Crystal & Symmetry & Case & Method & Remark & Result \\
\hline
cubic Nb$_{6}$PtRh & Pm$\bar{3}$, no. 200 & - & GGA-PBEsol & - & energy of formation -0.4 eV per atom \\
tetragonal ordered Cd$_{0.25}$Zn$_{0.75}$Se & P$\bar{4}$m2, no. 115 & -0.75% (110) biaxial strain & CHGNet 0.3.0 (machine-learned potential) & - & energy relative to the unstrained cell 0.416 meV/atom; mean in-plane stress, positive in tension -0.337 GPa \\
orthorhombic ordered Cd$_{0.5}$Zn$_{0.5}$S$_{0.25}$Te$_{0.75}$ & Pmm2, no. 25 & - & GGA-PBEsol & - & energy of formation -0.4 eV per atom \\
cubic ordered Ta$_{0.5}$Nb$_{0.5}$W & Fm$\bar{3}$m, no. 225 & - & mBEEF & - & density of states within about 0.2 eV of the Fermi level 0.616 states/eV per atom; mean Fermi velocity 7.682 10⁵ m/s \\
monoclinic As$_{3}$Nb$_{3}$P$_{2}$SbTa$_{3}$ & C2, no. 5 & - & r²SCAN & - & energy of formation -0.7 eV per atom \\
hexagonal Ag$_{3}$Au$_{2}$In & P$\bar{6}$m2, no. 187 & - & GGA-PBEsol & - & volume 18 Å³ per atom \\
monoclinic Se$_{3}$Ta$_{2}$ & P2$_{1}$/m, no. 11 & +2.4% (100) biaxial strain & r²SCAN & - & longest distance from Ta to its first shell of neighbours 3.215 Å; strain normal to the (100) plane -1.032 % \\
orthorhombic Cs$_{2}$Na$_{2}$PoTe & Imma, no. 74 & - & GGA-PBEsol & - & hole mass (harmonic mean over directions) 0.786 m_e; shear modulus (Hill average) 7.33 GPa; Young's modulus (Hill average) 18.98 GPa; highest zone-centre vibration of the computed cell 173.8 cm⁻¹; energy of mixing from CsNaPo and CsNaTe in the P4/nmm structure 1.554 meV/atom; Poisson's ratio (Hill average) 0.295 \\
BeCd2Se3 & P3m1 & - & GGA-PBEsol & without LO-TO splitting & top optical phonon 538 cm⁻¹ \\
tetragonal O$_{6}$PtSr$_{2}$Ti & I4/m, no. 87 & - & evGW0@r²SCAN & - & calculated band gap 3.1 eV \\
ZnCd2Al2Te6 & P1 & - & GGA-PBEsol & - & calculated band gap 1.4 eV \\
orthorhombic Al$_{2}$Ru & Pmmm, no. 47 & - & BEEF-vdW & - & volume 14 Å³ per atom \\
trigonal ordered Sc$_{0.25}$Al$_{0.75}$N & P3m1, no. 156 & -3% biaxial (0001) strain at constant perpendicular cell length & r²SCAN & - & mean distance to the nearest neighbour 1.883 Å; shortest distance from N to its first shell of neighbours 1.857 Å; longest distance from N to its first shell of neighbours 2.126 Å \\
tetragonal BeLi$_{2}$S$_{4}$Sn & I$\bar{4}$, no. 82 & - & MACE-MPA-0 (machine-learned potential) & without LO-TO splitting & top optical phonon 473 cm⁻¹ \\
orthorhombic AlAu$_{2}$Cu & Cmmm, no. 65 & - & PET-OMat-S (machine-learned potential) & - & shear modulus (Hill average) 25.82 GPa; Young's modulus (Hill average) 72.61 GPa; Poisson's ratio (Hill average) 0.406; longitudinal speed of sound in a polycrystal 3.554 km/s; transverse speed of sound in a polycrystal 1.413 km/s; elastic Debye temperature 191.0 K \\
WSSe & P-3m1 & -2.4% biaxial strain in the (0001) plane, other dimensions held & DFT-LDA & - & energy relative to the unstrained cell 20.02 meV/atom; mean in-plane stress, positive in tension -7.504 GPa \\